According to MEAM (force field), titanium (Im3̄m) has an E − E_hcp of 23.82 meV atom⁻¹.